Calculated properties

At the HSE level, SrAl2ZrO6 (P4/mmm) shows a theoretical minimum vertical band gap of 3.791 eV.